Formula, Space group, Method, Remark, E_f [eV atom⁻¹]
indium gallium arsenide InGa2As3, "P3m1, No. 156", DFT-LDA, doubtful: it includes the strain energy of another functional's geometry, -0.3